DFT results

LAK ΔSCF on r2SCAN geometries predicts that an In atom (with a share of the trapped electrons; neighbours O at 2.09, 2.15, 2.22 and 2.28 Å; nearest metal In at 2.68 Å; 4.54 Å from the defect) at an O vacancy holding one H (charge -1; as H on metal; the missing O was bonded to 1 In, 1 Ga and 1 Zn; nearest metals Ga at 1.8 Å, Zn at 1.9 Å, In at 2.6 Å, Ga at 2.8 Å and Ga at 3.4 Å) in low-density a-InGaZnO4 (ρ = 5.53 g/cm³) (remark: not checked against measurements; a learned potential made the glass; metals trap two of the electrons, and in HSE06 such forms are almost never as stable as charge +1; without the cell's charged background, about 0.2 eV higher per unit of positive charge) has a core-level In 3d binding-energy shift (relative to its element's mean in the defect-free film) of -0.26 eV.